Calculated properties

According to r2SCAN meta-GGA, La4Ni3Ga [No. 25] has an unscreened plasma frequency of 2.81 eV, an RMS Fermi velocity of 3.04 ×10⁵ m/s, a bulk resistivity × electron mean free path of 20.8 ×10⁻¹⁶ Ω m², a minimum plasma frequency of 2.10 eV, a maximum plasma energy ħω_p of 3.31 eV and a best-axis ρλ of 15.5 ×10⁻¹⁶ Ω m². According to r²SCAN+rVV10, KAuTe [No. 51] has a principal EFG component V_zz at the K site of 0.93 ×10²¹ V/m², an EFG asymmetry parameter η at the K site of 0.43, a K quadrupolar coupling constant C_Q (absolute value) of 1.35 MHz, a position of the highest-frequency peak in the potassium NQR spectrum of 0.696 MHz, a principal EFG component V_zz at the Te site of -38.5 ×10²¹ V/m² and an EFG asymmetry parameter η at the Te site of 0.60. At the r²SCAN shifted to the HSE06 gap level, Ba2CuO3 [No. 71] shows a static index of refraction (electronic only) of 2.24, a high-frequency dielectric constant of 5.03, a n at 589 nm of 2.48, a long-wavelength Δn of 0.747, a refractive-index anisotropy at 589 nm of 1.205 and a direct-transition absorption onset at α = 1 × 10⁴ cm⁻¹ of 3.08 eV. At the r²SCAN shifted to the HSE06 gap level, silver tetrathiophosphate (Ag3PS4) [No. 31] shows a RI at 589 nm (along a) of 2.63, a real part of the refractive index for E ∥ b at 589 nm of 2.64 and a refractive index at 589 nm for light polarized along c of 2.68. According to r²SCAN+U, CsGdFeO3 [No. 11] has a m_h* (∥ b) of 2.4 m_e and a m_h* (∥ a) of 3.5 m_e. At the r2SCAN meta-GGA level, MoNiSi [No. 11] shows an unscreened plasma frequency of 2.08 eV, an RMS Fermi velocity of 1.68 ×10⁵ m/s, a bulk resistivity × electron mean free path of 20.9 ×10⁻¹⁶ Ω m², a minimum plasma frequency of 1.75 eV, a maximum plasma energy ħω_p of 2.51 eV and a best-axis ρλ of 14.3 ×10⁻¹⁶ Ω m². According to r²SCAN+rVV10, aluminium selenide (Al2Se3) [No. 9] has a density-of-states mass of conduction electrons of 0.45 m_e, a 300 K effective density of conduction-band states N_C of 7.7e+18 cm⁻³, a splitting between the lowest and second-lowest conduction bands of 0.52 eV, a hole mass of 1.6 m_e, a density-of-states mass m_d* for holes of 3.9 m_e and an effective valence band density of states (300 K) of 1.9e+20 cm⁻³. At the r2SCAN meta-GGA level, Pb6AmF15 [No. 160] shows a net spin moment of 0.27 Bohr magnetons per atom. According to r²SCAN+rVV10, C26H30O10 [P-1] has a shortest C–H bond length of 1.08 Å, a shortest C–O bond length of 1.21 Å and a closest C–C contact distance of 1.38 Å. According to r2SCAN meta-GGA, NiRhPtSn [No. 216] has an ε′(633 nm) of 6.5 and an imaginary part of the dielectric function at 633 nm of 17. According to r²SCAN+U, Li2NpO4 [No. 62] has a calculated band gap E_g of 2.41 eV. According to HSE06 hybrid DFT, LiBa3RuIrO9 [No. 186] has a calculated minimum direct energy gap of 1.66 eV. According to r²SCAN+U, Y2NiPtO6 [No. 14] has an electron band mass of 2.90 m_e. According to r²SCAN+rVV10, Star-of-David 1T-tantalum diselenide [No. 2] has a shortest Ta–Se bond length of 2.46 Å. According to r2SCAN meta-GGA, LaAg4Sn [No. 216] has an imaginary part of the interband dielectric function at 0.5 eV of 29, an imaginary part of the interband dielectric function at 0.75 eV of 27, an imaginary part of the interband dielectric function at 1 eV of 22, an imaginary part of the interband dielectric function at 1.25 eV of 25, an imaginary part of the interband dielectric function at 1.5 eV of 45 and an imaginary part of the interband dielectric function at 2 eV of 30. According to r2SCAN meta-GGA, Lu3PSe2 [No. 164] has a formation energy from the elements of -1.85 eV per atom. According to r2SCAN meta-GGA, CaAu6In2 [No. 12] has a formation energy from the elements of -0.35 eV per atom. According to r2SCAN meta-GGA, lanthanum silver oxysulfide (LaAgOS) [No. 129] has an E above hull of 0.0 meV atom⁻¹, a cohesive energy per atom of 5.37 eV per atom and a density ρ of 6.50 g/cm^3. As measured, LaAgOS (P4/nmm) has a density of 6.3 g/cm³ (directly measured, not from X-ray cell, measured density). According to r²SCAN+rVV10, ErAgUS4 [Imma] has a cell volume per atom of 24.8 Å3/atom. At the r2SCAN meta-GGA level, Rb2ThTeO6 [No. 225] shows an average QTAIM atomic volume of Rb of 21.3 Å^3, an average QTAIM atomic volume of Th of 17.7 Å^3, an average QTAIM atomic volume of Te of 8.6 Å^3 and an average QTAIM atomic volume of O of 14.2 Å^3. According to r2SCAN meta-GGA, Bi4O5I2 [No. 4] has an E above hull of 0.0 meV atom⁻¹, a cohesive energy per atom of 3.55 eV per atom, a density ρ of 7.97 g/cm^3 and a ΔH_f (incl. SOC) of -1.036 eV per atom. At the r²SCAN+rVV10 level, h-boron nitride shows a splitting of the top two valence bands of 0.00 eV. According to r2SCAN meta-GGA, La2MnZn3Ge4 [No. 115] has a product of resistivity and electron mean free path along the least favourable axis of 75.7 ×10⁻¹⁶ Ω m². At the r2SCAN meta-GGA level, Zr3C2Bi [P63/mmc] shows an average net Bader charge per Zr atom of 1.74 e, an average net Bader charge per C atom of -2.14 e and an average net Bader charge per Bi atom of -0.92 e.